Calculated properties

[harmonic transition-state theory on r²SCAN+rVV10//rev-vdW-DF2] c-[CCHCH(O)CHCH]* + O* → c-[CCCHCH(O)CH]* + OH* on Rh(100) (remark: the same calculation in rev-vdW-DF2 missed its lab check on barriers): common logarithm of the rate constant of the forward reaction in s⁻¹ per site, at 200 °C and unit coverages = 0.2, common logarithm of the rate constant of the forward reaction in s⁻¹ per site, at 300 °C and unit coverages = 2.3, common logarithm of the rate constant of the forward reaction in s⁻¹ per site, at 400 °C and unit coverages = 3.9, log10 of the reverse reaction rate per site in s⁻¹ at unit coverages and 300 °C = 3.4
[harmonic transition-state theory on rev-vdW-DF2] reaction Ir(cod)(Cp)* + O* → Ir(Cp)* + cyclo[CH(O)CH2CH2CHCHCH2CH2CH]* on Ir(100), cod: 1,5-cyclooctadiene (remark: this method missed its lab check on barriers; the path may rise further; only an estimate, as no saddle converged): common logarithm of the rate constant of the forward reaction in s⁻¹ per site, at 200 °C and unit coverages = -9.1, common logarithm of the rate constant of the forward reaction in s⁻¹ per site, at 300 °C and unit coverages = -5.2, common logarithm of the rate constant of the forward reaction in s⁻¹ per site, at 400 °C and unit coverages = -2.4, log10 of the reverse reaction rate per site in s⁻¹ at unit coverages and 300 °C = -28.8
[harmonic transition-state theory on rev-vdW-DF2] NH3* → NH2* + H* on Ru(0001) with 1.9 nm⁻² of preadsorbed N,N'-dimethylacetamidinate, 1.59 nm² cell, Me-amd: N,N'-dimethylacetamidinate (remark: this method missed its lab check on clean surfaces' barriers): base-10 logarithm of the forward reaction rate constant in s⁻¹ at 200 °C = 0.6, base-10 logarithm of the forward reaction rate constant in s⁻¹ at 300 °C = 2.6, base-10 logarithm of the forward reaction rate constant in s⁻¹ at 400 °C = 4.0, log10 of the reverse reaction rate per site in s⁻¹ at unit coverages and 300 °C = 1.4
[harmonic transition-state theory on optB88-vdW//rev-vdW-DF2] SiIOCH3* → CH3O* + SiI* step on the Si-terminated ZrSi2(021) slab (bulk axes ordered c < a < b) (remark: the same calculation in rev-vdW-DF2 missed its lab check on barriers): base-10 logarithm of the forward reaction rate constant in s⁻¹ at 200 °C = 5.9, base-10 logarithm of the forward reaction rate constant in s⁻¹ at 300 °C = 7.0, base-10 logarithm of the forward reaction rate constant in s⁻¹ at 400 °C = 7.7, log10 of the reverse reaction rate per site in s⁻¹ at unit coverages and 300 °C = 1.1
[harmonic transition-state theory on rev-vdW-DF2] splitting of surface-bound N2O into surface-bound N2 and O on the molybdenum (110) surface already carrying 2.3 cyclopentadienyl ligands per square nanometer, lateral cell area: 1.75 nm² (remark: this method missed its lab check on clean surfaces' barriers; an adsorbed state may be short-lived; it may split as it lands): base-10 logarithm of the forward reaction rate constant in s⁻¹ at 200 °C = 13.0, base-10 logarithm of the forward reaction rate constant in s⁻¹ at 300 °C = 13.0, base-10 logarithm of the forward reaction rate constant in s⁻¹ at 400 °C = 13.1
[harmonic transition-state theory on r²SCAN+rVV10//rev-vdW-DF2] reaction MoH2Cp2* → MoH2(cyclo[CCHCHCHCH])(Cp)* + H* on Si-terminated tetragonal MoSi2(112) precovered with 6.1 Cl per nm², lateral cell area: 1.65 nm² (remark: the same calculation in rev-vdW-DF2 missed its lab check on clean surfaces' barriers; the surface itself rearranges; includes a transfer of charge that depends on the cell, and is probably overstated; the layer rearranges into a higher form than its reference, and a lower one may exist; the search may have missed a lower arrangement of the layer; may include a further rebuilding of the surface; may be too fast, as any rise to the separated fragments isn't counted): base-10 logarithm of the forward reaction rate constant in s⁻¹ at 200 °C = -6.1, base-10 logarithm of the forward reaction rate constant in s⁻¹ at 300 °C = -2.9, base-10 logarithm of the forward reaction rate constant in s⁻¹ at 400 °C = -0.7
[harmonic transition-state theory on r²SCAN+rVV10//rev-vdW-DF2] reaction HfCpCl* → Hf(Cp)* + Cl* on Si-terminated HfSi(210) (axes b < c < a) (remark: the same calculation in rev-vdW-DF2 missed its lab check on barriers): base-10 logarithm of the forward reaction rate constant in s⁻¹ at 200 °C = -1.5, base-10 logarithm of the forward reaction rate constant in s⁻¹ at 300 °C = 1.1, base-10 logarithm of the forward reaction rate constant in s⁻¹ at 400 °C = 2.9
[harmonic transition-state theory on RPBE//rev-vdW-DF2] Al–Cl bond cleavage in surface-bound Al(CH3CH(CH2)CH3)2Cl, giving adsorbed Al(CH3CH(CH2)CH3)2 and adsorbed Cl, on Al/Cu-terminated η2-CuAl(001) (lattice axes b < c < a): base-10 logarithm of the forward reaction rate constant in s⁻¹ at 200 °C = 9.0, base-10 logarithm of the forward reaction rate constant in s⁻¹ at 300 °C = 9.7, base-10 logarithm of the forward reaction rate constant in s⁻¹ at 400 °C = 10.3, log10 of the reverse reaction rate per site in s⁻¹ at unit coverages and 300 °C = 9.8, log10 of the reactive uptake coefficient per gas-surface collision at T = 300 °C = -6.4
[harmonic transition-state theory on rev-vdW-DF2] reaction Ni(tmeda)Cl* + Al(C2H5)3Cl* → Ni(tmeda)(C2H5)Cl* + Al(C2H5)2Cl* on Al-terminated Ni2Al3(10-11), tmeda: tetramethylethylenediamine (remark: this method missed its lab check on barriers; the path may rise further; only an estimate, as no saddle converged): common logarithm of the rate constant of the forward reaction in s⁻¹ per site, at 200 °C and unit coverages = 0.0, common logarithm of the rate constant of the forward reaction in s⁻¹ per site, at 300 °C and unit coverages = 2.0, common logarithm of the rate constant of the forward reaction in s⁻¹ per site, at 400 °C and unit coverages = 3.4
[harmonic transition-state theory on rev-vdW-DF2] the reaction ZrHI3* → ZrI3* + H* on Al-terminated D023-ZrAl3(110) (remark: this method missed its lab check on barriers): base-10 logarithm of the forward reaction rate constant in s⁻¹ at 200 °C = 8.2, base-10 logarithm of the forward reaction rate constant in s⁻¹ at 300 °C = 9.1, base-10 logarithm of the forward reaction rate constant in s⁻¹ at 400 °C = 9.7, log10 of the reverse reaction rate per site in s⁻¹ at unit coverages and 300 °C = 12.4
[harmonic transition-state theory on optB88-vdW//rev-vdW-DF2] reaction Me-amd* → CH3CNCH3* + CH3N* on Al/Cu-terminated θ-CuAl2(101), Me-amd: N,N'-dimethylacetamidinate (remark: the same calculation in rev-vdW-DF2 missed its lab check on barriers): base-10 logarithm of the forward reaction rate constant in s⁻¹ at 200 °C = 2.5, base-10 logarithm of the forward reaction rate constant in s⁻¹ at 300 °C = 4.3, base-10 logarithm of the forward reaction rate constant in s⁻¹ at 400 °C = 5.6, log10 of the reverse reaction rate per site in s⁻¹ at unit coverages and 300 °C = 1.8
[harmonic transition-state theory on RPBE//rev-vdW-DF2] *Hf(NH2)F3 + *H → *Hf(NH2)F2 + *HF on the mixed Hf/N-terminated HfN(100) surface (remark: a lower path, on which other bonds change too, may exist; freeing the products takes more than this barrier; a much lower path may exist; the saddle is mainly another motion than the bond's breaking; a reactant or product has no intact minimum): common logarithm of the rate constant of the forward reaction in s⁻¹ per site, at 200 °C and unit coverages = -17.6, common logarithm of the rate constant of the forward reaction in s⁻¹ per site, at 300 °C and unit coverages = -12.0, common logarithm of the rate constant of the forward reaction in s⁻¹ per site, at 400 °C and unit coverages = -8.1
[harmonic transition-state theory on r²SCAN+rVV10//rev-vdW-DF2] the reaction Co(CH2CHCH2)(CO)3* → Co(CH2CHCH)(CO)3* + H* on Co/Si-terminated CoSi(100) precovered with 2.6 N(CH3)2 per nm², 1.56 nm² cell (remark: the same calculation in rev-vdW-DF2 missed its lab check on clean surfaces' barriers; an adsorbed state may be short-lived; the slab's lower magnetic state isn't used; may be too fast, as any rise to the separated fragments isn't counted): base-10 logarithm of the forward reaction rate constant in s⁻¹ at 200 °C = 10.8, base-10 logarithm of the forward reaction rate constant in s⁻¹ at 300 °C = 11.3, base-10 logarithm of the forward reaction rate constant in s⁻¹ at 400 °C = 11.6
[harmonic transition-state theory on RPBE//rev-vdW-DF2] loss of one Cl atom from adsorbed SiCl3OH to the surface, forming SiCl2OH* and Cl*, on Si-terminated Mo5Si3(110) (remark: the reactant is unbound in this method, so this means little): base-10 logarithm of the forward reaction rate constant in s⁻¹ at 200 °C = 2.8, base-10 logarithm of the forward reaction rate constant in s⁻¹ at 300 °C = 4.5, base-10 logarithm of the forward reaction rate constant in s⁻¹ at 400 °C = 5.6
[harmonic transition-state theory on r²SCAN+rVV10//rev-vdW-DF2] elementary reaction TiBr4(ads) + SiH3(ads) → TiBr3(ads) + SiH3Br(ads) on the Si/Ti-terminated (131) surface of C54-TiSi2 in the a < b < c setting (remark: the same calculation in rev-vdW-DF2 missed its lab check on barriers; a lower path, on which other bonds change too, may exist): common logarithm of the rate constant of the forward reaction in s⁻¹ per site, at 200 °C and unit coverages = -0.8, common logarithm of the rate constant of the forward reaction in s⁻¹ per site, at 300 °C and unit coverages = 1.6, common logarithm of the rate constant of the forward reaction in s⁻¹ per site, at 400 °C and unit coverages = 3.3, log10 of the reverse reaction rate per site in s⁻¹ at unit coverages and 300 °C = 4.2
[harmonic transition-state theory on RPBE//rev-vdW-DF2] the reaction Ni(CO)4* → Ni(CO)3* + CO* on Al/Ni-terminated NiAl(110) precovered with 10.7 H per nm², 0.94 nm² cell (remark: the layer rearranges into a higher form than its reference, and a lower one may exist; the saddle has no imaginary mode on a rigid slab; may be too fast, as any rise to the separated fragments isn't counted; the reactant is unbound in this method, so this means little): base-10 logarithm of the forward reaction rate constant in s⁻¹ at 200 °C = 5.4, base-10 logarithm of the forward reaction rate constant in s⁻¹ at 300 °C = 6.6, base-10 logarithm of the forward reaction rate constant in s⁻¹ at 400 °C = 7.4